| compound | system | theory | remark | nuclear quadrupole coupling constant C_Q of ¹⁷O [MHz] | EFG asymmetry parameter η |
|---|---|---|---|---|---|
| a-InGaZnO<sub>4</sub> at a low density of 5.24 g/cm³ | O atom (bonded to 1 Ga and 2 Zn; 2.71 Å from the defect) at interstitial H (charge -1; as H on metal; nearest metals In at 1.8 Å, Zn at 2.0 Å, Zn at 2.4 Å, Zn at 2.5 Å and In at 3.2 Å) | DFT (r2SCAN) | such values missed their lab check; a learned potential made the glass; usually not the lowest form at this charge | 4.71 | 0.35 |